La₄Rh₆O₁₉ [I23, no. 197] / DFT-r2SCAN / plasma frequency 0.43 eV / rms Fermi velocity 0.65 ×10⁵ m/s / resistivity times mean free path 193 ×10⁻¹⁶ Ω m² / spin polarisation of current -98 %
CaLa₂AlN [P4/mmm, no. 123] / r2SCAN+rVV10 / plasma frequency 1.89 eV / rms Fermi velocity 3.24 ×10⁵ m/s / resistivity times mean free path 47.3 ×10⁻¹⁶ Ω m² / lowest plasma frequency 1.87 eV / highest plasma frequency 1.93 eV / resistivity times mean free path along best axis 45.3 ×10⁻¹⁶ Ω m²
BaPd₂Zn₂ [Fddd, no. 70] / DFT-r2SCAN / plasma frequency 3.41 eV / rms Fermi velocity 4.97 ×10⁵ m/s / resistivity times mean free path 23.1 ×10⁻¹⁶ Ω m² / lowest plasma frequency 2.63 eV / highest plasma frequency 4.52 eV / resistivity times mean free path along best axis 14.2 ×10⁻¹⁶ Ω m²
YIrAl₂ [Cmcm, no. 63] / DFT-r2SCAN / plasma frequency 4.10 eV / rms Fermi velocity 4.49 ×10⁵ m/s / resistivity times mean free path 14.0 ×10⁻¹⁶ Ω m² / lowest plasma frequency 3.42 eV / highest plasma frequency 4.66 eV / resistivity times mean free path along best axis 11.4 ×10⁻¹⁶ Ω m²